crystal; case; theory; remark; result
Ta(CH₃OH)(CH₃O)₄(NH₂)* → Ta(CH₃O)₄(NH₂)* + CH₃OH* on the N-terminated ε-TaN(10-11) surface; -; harmonic transition-state theory on r²SCAN+rVV10//rev-vdW-DF2; "the same calculation in rev-vdW-DF2 missed its lab check on barriers; a bond is so stretched that an adsorbate may be little more than its pieces"; log10 of the backward rate constant in s⁻¹ (300 °C, per site at unit coverages) -3.8
AlH(CH₃)₂* dissociating to Al(CH₃)₂* + H* on Al/Ni-terminated NiAl(110) at 2.4 acac/nm²; 1.64 nm² cell, acac: acetylacetonate; harmonic transition-state theory on r²SCAN+rVV10//rev-vdW-DF2; "the same calculation in rev-vdW-DF2 missed its lab check on clean surfaces' barriers; the layer rearranges into a lower form than its reference"; log10 of the backward rate constant in s⁻¹ (300 °C, per site at unit coverages) 7.4
SiI₄* dissociation to SiI₃* and I* on NiSi(010) with mixed Ni/Si termination (indexed with b < a < c); -; harmonic transition-state theory on optB88-vdW//rev-vdW-DF2; "the same calculation in rev-vdW-DF2 missed its lab check on barriers; an adsorbate has partly split; it probably has a faster way to split; an earlier saddle may be higher; a reactant or product has no intact minimum"; log10 of the backward rate constant in s⁻¹ (300 °C, per site at unit coverages) 10.3
reaction Ru(CH3)Cp(CO)2* + O* → Ru(cyclo[CCHCHCHCH])(CH3)(CO)2* + OH* on Ru(0001); -; harmonic transition-state theory on RPBE//rev-vdW-DF2; "a ligand is bound by another atom than usual; an adsorbate's ring lies on the surface, and has nearly left its metal"; log10 of the backward rate constant in s⁻¹ (300 °C, per site at unit coverages) -3.5
Si₃H₈* dissociating to SiH₃SiH₂SiH₂* + H* on Co/Si-terminated CoSi(100) at 0.6 iPr-dad/nm²; 1.56 nm² cell, iPr-dad: 1,4-diisopropyl-1,4-diazabutadiene; harmonic transition-state theory on r²SCAN+rVV10//rev-vdW-DF2; "the same calculation in rev-vdW-DF2 missed its lab check on clean surfaces' barriers; an adsorbed state may be short-lived; the slab's lower magnetic state isn't used"; log10 of the backward rate constant in s⁻¹ (300 °C, per site at unit coverages) 3.7
reaction Cu(CF3C(O)CC(CF3)O)(vtms)* → Cu(vtms)* + CF3C(O)CC(CF3)O* on Al/Cu-terminated θ-CuAl2(101); vtms: vinyltrimethylsilane, SiC5H12; harmonic transition-state theory on r²SCAN+rVV10//rev-vdW-DF2; "the same calculation in rev-vdW-DF2 missed its lab check on barriers; the saddle has no imaginary mode on a rigid slab"; log10 of the backward rate constant in s⁻¹ (300 °C, per site at unit coverages) 5.2
reaction Al(EtCp)(CH3)2* → Al(CH3)2* + (EtCp)* on Al/Ru-terminated RuAl(110); -; harmonic transition-state theory on optB88-vdW//rev-vdW-DF2; "the same calculation in rev-vdW-DF2 missed its lab check on barriers; further bonds break past the saddle"; "log10 of the backward rate constant in s⁻¹ (300 °C, per site at unit coverages) 8.9; log10 of the reaction probability per collision from the gas (300 °C) 0.0"
the reaction HCHO* → HCO* + H* on Ir(111) precovered with 3.1 acac per nm²; 1.61 nm² cell, acac: acetylacetonate; harmonic transition-state theory on RPBE//rev-vdW-DF2; "the layer rearranges into a lower form than its reference; the layer has a lower arrangement that the search missed; the layer rearranges into a higher form than its reference, and a lower one may exist; the search may have missed a lower arrangement of the layer; the saddle is mainly another motion than the bond's breaking"; log10 of the backward rate constant in s⁻¹ (300 °C, per site at unit coverages) 9.8
surface reaction Si₃H₈* → SiH₃SiHSiH₃* + H* on silicon-terminated CoSi₂(111) precovered with 3.6 CO/nm²; slab area 1.12 × 10⁻¹⁴ cm² per cell; harmonic transition-state theory on r²SCAN+rVV10//rev-vdW-DF2; "the same calculation in rev-vdW-DF2 missed its lab check on clean surfaces' barriers; an adsorbed state may be short-lived"; log10 of the backward rate constant in s⁻¹ (300 °C, per site at unit coverages) 1.9
the reaction SiH3CH3* → CH3* + SiH3* on Si-terminated tetragonal WSi2(112) precovered with 14.5 Si per nm²; 1.24 nm² cell; harmonic transition-state theory on rev-vdW-DF2; "this method missed its lab check on clean surfaces' barriers; the surface itself rearranges; an adsorbed state may be short-lived; the layer rearranges into a lower form than its reference; the search may have missed a lower arrangement of the layer"; log10 of the backward rate constant in s⁻¹ (300 °C, per site at unit coverages) -15.9
reaction Al(CH3)3* → Al(CH3)2* + CH3* on Al/Sc-terminated Al3Sc(111) precovered with 2.5 Me-amd per nm²; 2.03 nm² cell, Me-amd: N,N'-dimethylacetamidinate; harmonic transition-state theory on rev-vdW-DF2; "this method missed its lab check on clean surfaces' barriers; the barrier may be too high, as the path starts above the reactants' lowest state; the surface itself rearranges; the layer rearranges into a higher form than its reference, and a lower one may exist"; "log10 of the backward rate constant in s⁻¹ (300 °C, per site at unit coverages) 3.5; log10 of the reaction probability per collision from the gas (300 °C, if the layer doesn't block it) -4.1"
bond-breaking step MoO₂I₂* → MoO₂I* + I* on carbon-precovered molybdenum (110), 8.9 C nm⁻²; slab area 1.12 × 10⁻¹⁴ cm² per cell; harmonic transition-state theory on r²SCAN+rVV10//rev-vdW-DF2; "the same calculation in rev-vdW-DF2 missed its lab check on clean surfaces' barriers; the surface itself rearranges; the layer rearranges into a higher form than its reference, and a lower one may exist; the layer has a lower arrangement that the search missed; may include a further rebuilding of the surface"; log10 of the backward rate constant in s⁻¹ (300 °C, per site at unit coverages) 9.1
the reaction H2O2* → OOH* + H* on Rh(111) precovered with 1.9 (MeCp) per nm²; 1.57 nm² cell; harmonic transition-state theory on optB88-vdW//rev-vdW-DF2; "the same calculation in rev-vdW-DF2 missed its lab check on clean surfaces' barriers; an adsorbed state may be short-lived"; log10 of the backward rate constant in s⁻¹ (300 °C, per site at unit coverages) 6.0
SiH₃CH₃* → SiH₂CH₃* + H* on I-precovered, Si-terminated tetragonal MoSi₂(112) (5.6 I/nm²); slab area 1.24 × 10⁻¹⁴ cm² per cell; harmonic transition-state theory on rev-vdW-DF2; "this method missed its lab check on clean surfaces' barriers; the layer rearranges into a higher form than its reference, and a lower one may exist; the surface itself rearranges; the barrier may be far too high, as the path may not begin at the reactant's lowest pose; the search may have missed a lower arrangement of the layer"; log10 of the backward rate constant in s⁻¹ (300 °C, per site at unit coverages) 6.1
reaction Si2H6* → 2 SiH3* on Ru/Si-terminated CsCl-type RuSi(110) precovered with 6.2 CO per nm²; slab area 0.97 × 10⁻¹⁴ cm² per cell; harmonic transition-state theory on r²SCAN+rVV10//rev-vdW-DF2; the same calculation in rev-vdW-DF2 missed its lab check on clean surfaces' barriers; "log10 of the backward rate constant in s⁻¹ (300 °C, per site at unit coverages) -9.1; log10 of the reaction probability per collision from the gas (300 °C, if the layer doesn't block it) -3.9"
surface reaction SiH₂I₂* → SiHI₂* + H* on silicon-terminated Mo₃Si(110) precovered with 3.0 CO/nm²; slab area 1.35 × 10⁻¹⁴ cm² per cell; harmonic transition-state theory on RPBE//rev-vdW-DF2; -; "log10 of the backward rate constant in s⁻¹ (300 °C, per site at unit coverages) 12.6; log10 of the reaction probability per collision from the gas (300 °C, if the layer doesn't block it) 0.0"
reaction Ti(N(CH3)2)3(Cp)* → Ti(N(CH3)2)2(Cp)* + N(CH3)2* on Si/Ti-terminated C54-TiSi2(131) (axes a < b < c); -; harmonic transition-state theory on rev-vdW-DF2; this method missed its lab check on barriers; "log10 of the backward rate constant in s⁻¹ (300 °C, per site at unit coverages) -12.8; log10 of the reaction probability per collision from the gas (300 °C) 0.0"
splitting of surface-bound SiI₃OCH₃ into adsorbed SiI₂OCH₃ and one iodine adatom on the silicon-terminated (10-12) face of NbSi₂ precovered with 11.7 oxygen atoms per square nanometer; slab area 1.53 × 10⁻¹⁴ cm² per cell; harmonic transition-state theory on RPBE//rev-vdW-DF2; "the surface itself rearranges; the layer rearranges into a lower form than its reference; the layer rearranges into a higher form than its reference, and a lower one may exist; the layer has a lower arrangement that the search missed; may include a further rebuilding of the surface"; log10 of the backward rate constant in s⁻¹ (300 °C, per site at unit coverages) -1.5
the reaction ZrCp2Cl2* + AlI3* → ZrCp2Cl* + AlClI3* on Al-terminated D023-ZrAl3(110); -; harmonic transition-state theory on rev-vdW-DF2; "this method missed its lab check on barriers; only an estimate, as no saddle converged; further bonds break past the saddle"; log10 of the backward rate constant in s⁻¹ (300 °C, per site at unit coverages) 13.1
the reaction HI* → H* + I* on Si-terminated TaSi2(10-12) precovered with 7.9 Si per nm²; 1.53 nm² cell; harmonic transition-state theory on RPBE//rev-vdW-DF2; the surface itself rearranges; log10 of the backward rate constant in s⁻¹ (300 °C, per site at unit coverages) 3.1
dissociation step *Ti(C₆H₆)₂ → *Ti(C₆H₆) + *C₆H₆ on the (0001) facet of Ti₅Si₃ terminated by both Si and Ti; -; harmonic transition-state theory on optB88-vdW//rev-vdW-DF2; "the same calculation in rev-vdW-DF2 missed its lab check on barriers; the program warned about an electronic state"; log10 of the backward rate constant in s⁻¹ (300 °C, per site at unit coverages) -6.0
SiH₃CH₃* → SiH₂CH₃* + H* step on PtSi(011) with Si termination, axes b < a < c, and 5.1 F per nm² preadsorbed; slab area 1.58 × 10⁻¹⁴ cm² per cell; harmonic transition-state theory on RPBE//rev-vdW-DF2; -; log10 of the backward rate constant in s⁻¹ (300 °C, per site at unit coverages) 11.1
the reaction RhF5* → RhF4* + F* on Si-terminated MnP-type RhSi(011) (axes b < a < c) precovered with 7.6 F per nm²; 1.58 nm² cell; harmonic transition-state theory on optB88-vdW//rev-vdW-DF2; "the same calculation in rev-vdW-DF2 missed its lab check on clean surfaces' barriers; the surface itself rearranges; an adsorbed state may be short-lived; the layer rearranges into a higher form than its reference, and a lower one may exist; the search may have missed a lower arrangement of the layer"; log10 of the backward rate constant in s⁻¹ (300 °C, per site at unit coverages) -17.0